First-principles data

## homogeneous gas-phase protolytic reaction between TaF5 and CH3OH producing Ta(CH3O)F4 and HF
PW6B95-D3(BJ)//ωB97X-D3(BJ) results
remark: the same calculation in ωB97M-V missed its lab check on transition metals' reaction enthalpies
298 K reaction enthalpy: 4.9 kJ/mol

## InGaZnO4 in the amorphous state, O atom (bonded to 3 In and 1 Zn; 3.92 Å from the defect) at interstitial H (charge -1; as H on metal; nearest metals In at 1.9 Å, In at 2.0 Å, Zn at 3.3 Å, Zn at 3.3 Å and Ga at 3.3 Å)
DFT (r2SCAN) results
remark: such values missed their lab check; a learned potential made the glass; usually not the lowest form at this charge
oxygen-17 quadrupolar coupling C_Q: 3.47 MHz
electric-field-gradient (EFG) asymmetry η: 0.84

## amorphous HfO2 with 6.7 OH/nm², reaction aniline → aniline* (which only swaps a proton with the surface), in-plane cell area 1.19 nm², pressure of the gas 10 Pa
transition-state theory on ωB97M-V//r2SCAN+rVV10 results
remark: r2SCAN+rVV10 missed its lab check on sticking probabilities; one patch of a glass that a learned potential made; other bonds change too; the product can fall back, so it assumes a further step that takes 1 s; the saddle may be that of another motion; the step only swaps a proton, and leaves the molecule whole; with estimated vibrations
log10 of the net turnover frequency in s⁻¹ at 150 °C, neglecting competing reactions: -0.9
log10 of the net turnover frequency in s⁻¹ at 250 °C, neglecting competing reactions: -0.2
log10 of the net turnover frequency in s⁻¹ at 350 °C, neglecting competing reactions: -2.4
log10 of the net turnover frequency in s⁻¹ at 450 °C, neglecting competing reactions: -4.0

## rock-salt ZrN (space group Fm-3m), Y on Zr's site
DFT (PBEsol) results
remark: not checked against measurements
elastic dipole P, with Pij = P δij (positive for expansion of the host): 6.5 eV

## interface between SiO2 and Si(111) in model 2, Si dangling bond (backed by three Si, a centre of the Pb family) near the interface, 1.6 Å on the silicon side of interface no. 1
TASK results
remark: one site in one model; shallow levels aren't counted
thermodynamically stable charge state with the Fermi level at the Si valence band maximum: 0.00 e
stable defect charge at the n-type limit of the Si gap (EF = E_CBM): -1 e

## elementary step CH3C(CH3)NCH* → CH3C(CH3)NC* + H* at the Ni/Si-terminated (111) surface of NiSi
rev-vdW-DF2 results
remark: not checked against measurements
surface reaction energy ΔE, each adsorbate in its own cell: 0.12 eV

## O-site F dopant in amorphous InGaZnO (In/Ga/Zn = 1/3/2), averaged over sites, EF = CBM, ½F2 and ½O2 references
HISS results
remark: a learned potential made the glass; not checked against measurements; some of its traps are shallow in r2SCAN, and may ionise in a larger cell
charged-state formation energy (q = -1): 0.33 eV

## reaction Al(EtCp)I2* → Al(EtCp)I* + I* on Al/Ir-terminated IrAl(110)
optB88-vdW//rev-vdW-DF2 results
remark: the same calculation in rev-vdW-DF2 missed its lab check; the barrier may be too low, as DFT didn't follow the whole path; the barrier may be far too high, as the path may not begin at the reactant's lowest pose
activation barrier relative to the adsorbed reactant: 0.42 eV
saddle-point energy with respect to the gaseous reactant: -3.03 eV

## gas-phase ion-pair dissociation e⁻ + SiH2F2 → SiHF2⁺ + H⁻ + e⁻
ωB97M-V//ωB97X-D3(BJ) results
remark: not checked against measurements
thermochemical reaction threshold ΔE(0 K): 11.60 eV

## C (space group Fd-3m), point defect Cl_C, charge +2, spin 1/2, about C3v symmetry, nucleus: C with 4 C at 1.52 to 1.55 Å, 2.28 Å from the atom with the most spin, mean of 3 alike
r2SCAN on HSE06 geometries results
remark: in a test radical the isotropic part was over 25% off the all-electron value
isotropic ¹³C hyperfine coupling constant: 30.9 MHz
axial component b of the carbon-13 hyperfine tensor (A∥ = a + 2b): 3.15 MHz

## O vacancy in a stack of monoclinic HfO2(001) sandwiched between TiN(111) electrodes, interface 2, 0.9 Å from the electrode's outermost plane, site bonded to 1 Hf and 3 Ti, 6.3×10¹³ /cm²
hybrid DFT (HSE06) results
remark: one site in one model; only its sign was checked against measurements
electron injection barrier shift (positive = EWF increase): 0.02 eV

## ordered Sc0.125Al0.875N (space group Cm), point defect Fe_i, alloy with ordered site occupancies
G0W0@r2SCAN + r2SCAN relaxation energies results
remark: a lower state may be missing; less sure for a partly filled d or f shell; an unsure finite-size correction; the host's gap may be too narrow; not converged with the cell's size; not checked against measurements
(+3/+2) thermodynamic transition level above the valence band edge: 1.12 eV

## gaseous SiH3(OCH2CF3), name: (2,2,2-trifluoroethoxy)silane
ωB97M-V//ωB97X-D3(BJ) results
O 2p character of the orbital vacated on vertical ionization: 52 %
H 1s character of the orbital vacated on vertical ionization: 28 %
C 2p character of the orbital vacated on vertical ionization: 6 %
F 2p character of the orbital vacated on vertical ionization: 5 %
Si 3p character of the orbital vacated on vertical ionization: 4 %
r.m.s. radius of the orbital that loses an electron on vertical ionisation: 1.8 Å

## 4H-SiC (space group P63mc), Co on Si's site, 4H polytype, charge 0, spin 1/2, on the hexagonal site of Si, about Cs symmetry, nucleus: Si with 4 C at 1.88 to 1.90 Å, 3.06 Å from the atom with the most spin, mean of 4 alike
PBEsol on HSE06 geometries results
remark: may be spin-contaminated; the isotropic part lacks core polarization
isotropic HFCC of ²⁹Si: -2.99 MHz
anisotropic ²⁹Si hyperfine constant b (A∥ = a + 2b): -0.40 MHz

## polar orthorhombic (Pca21) Hf0.5Zr0.5O2 with Al on 6.25% of the cation sites and compensating vacancies on 1.56% of the O sites, (001) film at +1% biaxial strain, one quasi-random Hf15Zr15Al2O63 cell, single domain, axis 1 the long one and 3 along the polarization as counted from fluorite
DFT (PBEsol) results
remark: not checked against measurements
effective piezoelectric coefficient d33,f of a clamped film along the film normal: -4.17 pm/V

## amorphous multicomponent oxide with In, Ga and Zn cations in a mole ratio of 4:1:1, hydroxyl's O at interstitial H (charge +1)
LAK with a full core hole on r2SCAN geometries results
remark: such values missed their lab check; a learned potential made the glass; some sites aren't minima in HSE06; some sites include a lasting rearrangement of the glass
shift of the onset of the O K-edge absorption (relative to the same atom without the defect, mean over the 3 sites where it's bonded to 2 In): 2.08 eV
shift in the O K-edge absorption threshold from that of the same atom with no defect, average of the 5 sites with bonds to 2 indium and 1 zinc atoms: 1.86 eV
shift of the onset of the O K-edge absorption (relative to the same atom without the defect, mean over the 5 sites where it's bonded to 3 In): 2.24 eV
16-site average of the O K-edge NEXAFS centroid shift with respect to the same atom in the defect-free cell: 1.07 eV
shift in the centre of gravity of the O K-edge absorption with respect to the same atom in the absence of the defect, minimum across 16 sites: 0.76 eV
highest value over 16 sites of the oxygen K-edge X-ray absorption centroid shift, referenced to the same atom without the defect: 1.36 eV

## monoclinic (P21/c) ZrO2 with Si on 6.25% of the cation sites, clamped to the polar phase's (111) plane at 0% biaxial strain, in its own lowest orientation, one quasi-random Zr30Si2O64 cell
HSE06 on r2SCAN+rVV10 geometries results
remark: not checked against measurements; the monoclinic phase is strongly distorted
calculated band gap (counting any defect levels): 5.73 eV

## an isolated pair of neutral F and Rb atoms, lowest electronic state found, relative to the separate atoms
scalar-relativistic LDA results
remark: not checked against measurements
pair interaction energy at an interatomic distance of 1.6 Å: -1.522 eV
pair interaction energy at an interatomic distance of 1.8 Å: -4.455 eV

## reaction AlH(CH3)2(g) + Si2H6(g) → AlH(SiH3)(CH3)(g) + SiH3CH3(g)
ωB97X-D3(BJ) results
length of the newly formed Al–Si bond in the first product: 2.44 Å
Mayer bond order of the new Al-Si bond in the first product: 0.92
Hirshfeld charge q(Al) in the first product: 0.47 e
Si-C distance (new bond, second product): 1.87 Å
Mayer's bond order for the new silicon-carbon bond in the second-listed product: 1.10
Hirshfeld charge at the Si center of the second product: 0.31 e

## intact Zn–O bond near the amorphous HfO2/amorphous InGaZn4O7 interface, 0.2 Å into the amorphous HfO2 from interface 1, total charge 0, reaction: among the atoms of Zn-O + HF, a step that breaks Zn-O, Zn-O, Hf-O, Hf-F, Hf-O, Hf-O, Hf-F, Hf-O and O-H and forms Ga-O, Hf-O, Hf-O, Hf-O, Hf-F, Hf-F and O-H
RPBE results
remark: one path at one site in one model; a more direct path may be much lower; not checked against measurements
apparent reaction barrier measured from the isolated neutral site and gaseous HF: 1.44 eV

## YSn2 (space group Cmcm), relaxed using the r2SCAN functional, c the shortest axis and b the longest
LAK results
ballistic conductance per unit area across the (111) plane: 0.476 ×10¹⁵ S/m²

## H-Si(110) surface with each top Si atom singly terminated, etch step (*Si)(*SiH)2Si(OH) + H2O(g) → (*Si)(*SiH)Si(OH)2 + *SiH2 (H2O breaking the Si-Si chain bond), periodic slab with a lateral area of 1.25 nm²
transition-state theory on HSE06-D3(BJ)//r2SCAN+rVV10 with a CCSD(T) cluster correction results
remark: r2SCAN+rVV10 missed its lab check on barriers
log base 10 of the number of barrier crossings per second per open site from the gas at 25 °C and 1 Torr: -33.3
log base 10 of the number of barrier crossings per second per open site from the gas at 250 °C and 1 Torr: -18.1
log base 10 of the number of barrier crossings per second per open site from the gas at 600 °C and 1 Torr: -9.9
log₁₀ of the surface reaction rate constant k (s⁻¹) from the adsorbed state at 25 °C: -28.3
log₁₀ of the surface reaction rate constant k (s⁻¹) from the adsorbed state at 250 °C: -11.4
log₁₀ of the surface reaction rate constant k (s⁻¹) from the adsorbed state at 600 °C: -2.4

## amorphous In-Ga-Zn oxide (In:Ga:Zn = 1:3:6), Ga atom (bonded to 4 O at 1.85 to 1.88 Å), defect-free, quenched sample 3
r2SCAN with semicore states results
remark: such values missed their lab check; a learned potential made the glass
gallium-71 quadrupolar coupling C_Q: 19.9 MHz

## the gas-phase ligand exchange PtF6 + BH3 → PtHF5 + BH2F
r2SCAN-D4//ωB97X-D3(BJ) results
remark: not checked against measurements; a species has a lower, rearranged form; strong spin-orbit coupling is left out
298 K reaction enthalpy: -224.0 kJ/mol

## dimerized Si0.5Ge0.5(100)-2×1 with one H adsorbed at each end of every dimer, reaction Si-H* + MoO2Cl2 → Si-MoO2Cl* + HCl (ligand exchange on a hydrogen-ended surface), 1.22 nm² slab cell
r2SCAN+rVV10 results
remark: one random arrangement of the alloy
ZPE correction to the activation barrier, relative to the adsorbed state: -0.10 eV
ZPE(TS) − ZPE(separated reactants): -0.08 eV
zero-point energy correction to the adsorption energy before reaction: 0.02 eV
ΔZPE of reaction (separated reactants → separated products): -0.05 eV

## fluorinated wz-ZnO(10-10), 11.9 F nm⁻², reaction Zn(PMe3)2* + 2 F* → Zn vacancy + ZnF2(PMe3)2(g) at a top Zn atom (originally bonded to 4 F and 1 O), lateral cell area of 1.34 nm²
ωB97M-V//r2SCAN+rVV10 results
remark: not checked against measurements; a state may be metastable; the surface is metastable, as it has a lower form
ΔE_des of the etch product: 3.70 eV

## amorphous SiO2 with 4.1 OH/nm², full inhibitor layer of butanoic acid (bound by nPrCOOH + OH* → C4H7O2* + H2O), surface cell area 1.45 nm², 3.4 molecules nm⁻²
r2SCAN+rVV10 results
remark: one patch of a glass that a learned potential made; the slab has a lower form
average O-Si distance in the surface bonds: 1.64 Å
mean Bader (QTAIM) charge of a molecule's largest adsorbed fragment: -0.84 e
change in cell dipole moment relative to the uninhibited surface, positive with the positive end outward: 0.44 e Å

## sapphire (Al2O3), point defect N_O, q = +3, point group C1
PBEsol at r2SCAN's lattice results
remark: the structure may be metastable in r2SCAN
mean N–O distance (defect N to 2 O neighbours): 1.485 Å

## amorphous SiO2 with one OH group to six Si (modelled as Si36O75H6), one HCl molecule, at one cell's lowest site, centred 3.1 Å from the nearest atom of the undisturbed glass, closest contact H to O 1.87 Å, at rest
r2SCAN+rVV10 results
remark: the glass is a bond-switching model
highest harmonic eigenfrequency of the guest with the glass immobilised: 2710 cm⁻¹
2nd highest harmonic frequency of the guest (host atoms fixed): 460 cm⁻¹
harmonic vibrational frequency of the guest's 3rd highest mode with the glass atoms frozen: 360 cm⁻¹
harmonic vibrational frequency of the guest's 4th highest mode with the glass atoms frozen: 100 cm⁻¹
harmonic vibrational frequency of the guest's 5th highest mode with the glass atoms frozen: 60 cm⁻¹
harmonic vibrational frequency of the guest's 6th highest mode with the glass atoms frozen: 50 cm⁻¹

## reaction Mo(CH3C(CH2)(CH3)N)((CH3)3CN)* → Mo((CH3)3CN)* + CH3C(CH2)(CH3)N* on Si-terminated tetragonal MoSi2(112)
r2SCAN+rVV10//rev-vdW-DF2 results
remark: this method puts whole depositions too far uphill; the surface itself rearranges
surface reaction energy ΔE, each adsorbate in its own cell: -0.16 eV

## rupture of the Si–N bond of Si(NHSiH3)3-NH2 (a model cluster for silicon nitride) by a water molecule with the aid of ethane-1,2-diamine in aqueous solution, plus 3 explicit H2O, etchant conc. 1 M, proceeding associatively on a path other than the lowest found
PBE0-D3(BJ)/SMD//B3LYP-D4 results
remark: this method missed its lab check; ωB97M-V's Si-N barriers are far below those from measured etch rates
Δ‡G at 25 °C (greatest increase from the reactants or any preceding local minimum): 69.6 kJ/mol

## Ir (space group Fm-3m), randomly distributed H interstitials, N_defects/N_sites = 12.0/100
DFT (PBEsol) results
DOS at EF: 0.83 states/(eV atom)